Simulation summary

Crystal & Symmetry & System & Theory & Remark & Result \\
\hline
ordered KNa$_{0.5}$Li$_{0.5}$S$_{0.5}$Se$_{0.5}$ & Pmm2, no. 25 & +0.5% biaxial strain in the (100) plane & GGA-PBEsol & - & volume per atom 25.0 A^3/atom \\
Al5PAs4 & Imm2 & - & PET-MAD-S 1.6 (machine-learned potential) & - & shear modulus (VRH average) 41.35 GPa; E$_{VRH}$ 103.6 GPa; Poisson's ratio (Hill) 0.253; Vickers hardness H$_V$ from an empirical formula 6.244 GPa; longitudinal wave velocity of the polycrystalline aggregate 6.023 km/s; polycrystalline shear wave velocity 3.464 km/s \\
Ba2InPO6 & Fm-3m & +2.25% biaxial strain in the (001) plane, other dimensions held & DD-r²SCANH & - & calculated band gap E$_g$ 2.61 eV \\
RuIn$_3$ & P4$_2$/mnm, no. 136 & +2.4% biaxial strain in the (110) plane & GGA-PBEsol & without LO-TO splitting & highest phonon wavenumber at q = 0 (without LO–TO splitting) 257 cm-1 \\